Simulation summary

Task: estimate the r2SCAN result for the Σ51 (117)[1-10] symmetric tilt grain boundary in diamond-cubic C (remark: a lower structure may exist).
Answer: radius of the largest interstitial hole, to the nearest nucleus 1.98 Å

Q: What does ωB97X-D3(BJ) give for the vapor-phase conversion of Ga(CH₃)₃ and SiH(CH₃)₃ into GaH(CH₃)₂ and Si(CH₃)₄ by exchange of ligands?
A: The reaction entropy at 298 K and 1 bar is -15.6 J/(mol K) and the zero-point contribution to the reaction enthalpy is -1.1 kJ/mol.

Task: estimate the r²SCAN+rVV10//rev-vdW-DF2 result for the elementary step CH₂CCCHCHCH* + O* → CH₂CCCHCHC* + OH* on Rh(211) (remark: the same calculation in rev-vdW-DF2 missed its lab check; the slab's lower magnetic state isn't used).
Answer: activation barrier from the separately adsorbed reactants 1.17 eV

Q: What does HSE06 on r²SCAN geometries give for a Zn atom (bonded to 5 O; to 4 O without the defect; 2.63 Å from the defect) at interstitial H (charge -1; as a hydroxyl; nearest metals Zn at 2.3 Å, Ga at 2.5 Å, Ga at 2.5 Å, Zn at 2.6 Å and Zn at 2.8 Å) in amorphous In-Ga-Zn-O (In:Ga:Zn = 2:1:2) (remark: such values missed their lab check; a learned potential made the glass; metals trap two of the electrons, and in HSE06 such forms are almost never as stable as charge +1)?
A: The quadrupole coupling C_Q of ⁶⁷Zn is 14.6 MHz.

Q: What does ωB97X-D3(BJ) give for gaseous IrF2⁻ (triplet, anion of: iridium difluoride)?
A: The zero-point energy is 0.094 eV.

Q: What does scalar-relativistic LDA give for the isolated neutral B–Ag diatomic system (lowest electronic state found, relative to the separate atoms) (remark: not checked against measurements)?
A: The interaction energy (1.5 Å apart) is -0.143 eV, the interaction energy (1.6 Å apart) is -1.479 eV and the interaction energy (1.8 Å apart) is -2.721 eV.

Task: estimate the harmonic transition-state theory on RPBE//rev-vdW-DF2 result for Al–I bond scission on Al-terminated θ-CuAl₂(001) (Al(N(CH₃)₂)3I* → Al(N(CH₃)₂)3* + I*).
Answer: log10 of the forward rate constant in s⁻¹ (200 °C) 7.7, log10 of the forward rate constant in s⁻¹ (300 °C) 8.7, log10 of the forward rate constant in s⁻¹ (400 °C) 9.4 and log10 of the backward rate constant in s⁻¹ (300 °C, per site at unit coverages) 4.7

Task: estimate the HSE06 on r²SCAN geometries result for an In atom (bonded to 5 O; 3.73 Å from the defect) at interstitial H (charge +1; as a hydroxyl; nearest metals In at 2.5 Å, In at 2.7 Å, In at 2.8 Å, In at 2.8 Å and In at 2.9 Å) in amorphous In-Zn-O with In:Zn = 5:1 (remark: such values missed their lab check, which had only other elements; a learned potential made the glass).
Answer: quadrupole coupling C_Q of ¹¹⁵In 314 MHz

Q: What does BEEF-vdW on rescaled rev-vdW-DF2 geometries give for substitutional Cu on the Ta site 0.9 Å below the N-terminated ε-TaN(101̄1) surface (remark: the same calculation in rev-vdW-DF2 missed its lab check on pure metals)?
A: The substitution energy (Cu taken from solid Cu, Ta returned to solid Ta) is 2.12 eV and the segregation energy (from the like site 3.3 Å deep, negative if this site is favored) is -1.49 eV.

Task: estimate the CCSD(T)//ωB97X-D3(BJ) result for the reaction RuF₂(CO)₂(g) + e⁻ → RuF(CO)₂⁻(g) + F(g) (remark: not checked against measurements; a ground state's spin is unsure).
Answer: thermochemical threshold energy at 0 K 0.53 eV

Task: estimate the r²SCAN+rVV10 result for an isolated slab with 8 metal-atom layers built from bulk P42/nmc ZrO₂ in the (110) orientation (indexed on a 3.6 × 3.6 × 5.2 Å cell, bare) (remark: this method missed its lab check; it may have no barrier to the lower form; only metastable).
Answer: change from the bulk in the spacing between cation layers 1 and 2 (counted from the surface, mean of both faces) 2.9 %, change from the bulk in the spacing between cation layers 2 and 3 (counted from the surface, mean of both faces) 1.4 %, change from the bulk in the spacing between cation layers 3 and 4 (counted from the surface, mean of both faces) 0.6 % and change from the bulk in the spacing between cation layers 4 and 5 (counted from the surface, mean of both faces) 0.4 %

Q: What does a collision-limit estimate on CCSD(T)//PBE0-D3(BJ) with Lindemann falloff give for the gas-phase reaction SiBr(CH3)3 → SiBr(CH3)2 + CH3 (remark: not checked against measurements)?
A: The log10 of an upper bound on the rate constant in s⁻¹ (300 °C, in 100 Pa of N2) is -15.9.